According to HSE06 hybrid DFT, V_O in amorphous In-W-Zn-O (In:W:Zn = 3:1:2 at. ratio) (O coordination 3 In + 1 Zn, mean of 3 sites, Fermi level at EC, versus ½O₂) (remark: a learned potential made the glass; not checked against measurements; single trapped electrons weren't searched, and may be lower in hybrids; some of its traps are shallow in r2SCAN, and may ionise in a larger cell; at some sites another trap is over 1 eV lower) has a defect formation energy, q = 0 of 3.21 eV.

At the DD-PBE0 on HSE06 geometries level, the nitrogen–nitrogen complex (N(O)–N(O)) in B1 magnesium oxide (charge +1, spin 1/2, about D2h symmetry, nucleus: O with 6 Mg at 2.05 to 2.19 Å, 2.78 Å from the atom with the most spin, mean of 4 alike) (remark: this charge is never the stable one) shows an isotropic part of the ¹⁷O hyperfine tensor of 3.61 MHz, an axial component of the ¹⁷O hyperfine tensor, (A∥ − A_iso)/2 of -1.61 MHz and a Voronoi spin population of the atom of 0.007 electrons.

According to LAK on r2SCAN geometries, an O atom (bonded to 2 In and 2 Ga; 3.05 Å from the defect) at an O vacancy with one H 2.9 Å away (charge -1; as H on metal; the missing O was bonded to 2 In and 2 Ga; the metals nearest to the vacant site are Zn at 0.9 Å, In at 2.2 Å, In at 2.4 Å, Ga at 2.6 Å and Zn at 3.4 Å) in amorphous phase of In-Ga-Zn-O with 2:3:1 cation stoichiometry (remark: such values missed their lab check; a learned potential made the glass; metals trap two of the electrons, and in HSE06 such forms are almost never as stable as charge +1) has a ¹⁷O quadrupole coupling constant (C_Q) of 2.87 MHz.

At the r2SCAN+rVV10 level, the reaction NH2* → NH* + H* (ligand's decomposition on a metal; following NH3 → NH2* + H) on unpassivated W(110) surface (1.13 nm² surface cell) shows a zero-point energy correction to the activation energy of -0.20 eV and a ZPE(final state) − ZPE(initial state) of -0.15 eV.

At the r2SCAN+rVV10//rev-vdW-DF2 level, the reaction Ir(chd)* + O* → Ir(cyclo[CH₂CHCHCHCHCH])* + OH* on Ir(100) (chd: 1,3-cyclohexadiene) (remark: this method puts whole depositions too far uphill) shows a ΔE_rxn (species adsorbed separately) of -0.54 eV.

At the LAK on r2SCAN geometries level, an O atom (bonded to 2 In and 1 Ga at 1.82 to 2.15 Å) in amorphous phase of In-Ga-Zn-O with 3:2:1 cation stoichiometry (quenched, defect-free, sample ID 5) (remark: such values missed their lab check; a learned potential made the glass) shows a ¹⁷O quadrupole coupling constant (C_Q) of 3.38 MHz.

At the ωB97M-V/C-PCM//B3LYP-D4 level, the Si-C bond of SiF₃-CH₂OH cleaved by water in aqueous solution (a cluster model of an as-made or plasma-treated low-k film) (3 additional explicit water molecules, pure water, associative mechanism) (remark: this method missed its lab check; the change with temperature is unreliable) shows a lg(k/s⁻¹) per bond from Eyring theory in pure H2O at 80 °C of -9.3 and a lg(k/s⁻¹) per bond from Eyring theory in pure H2O at 160 °C of -6.8.

At the collision-limit rate theory on PW6B95-D3(BJ)//ωB97X-D3(BJ) level, the gas-phase abstraction Ru(C2H5)Cp(CO)2 + Br → Ru(CH3CH)Cp(CO)2 + HBr (remark: not checked against measurements; no saddle was found, and the real rate may be far lower) shows a log10 of an upper bound on the high-pressure-limit rate coefficient in cm³ molecule⁻¹ s⁻¹ at 100 °C of -12.9, a log10 of an upper bound on the high-pressure-limit rate coefficient in cm³ molecule⁻¹ s⁻¹ at 200 °C of -11.7, a log10 of an upper bound on the high-pressure-limit rate coefficient in cm³ molecule⁻¹ s⁻¹ at 300 °C of -11.0 and a log10 of an upper bound on the high-pressure-limit rate coefficient in cm³ molecule⁻¹ s⁻¹ at 400 °C of -10.4.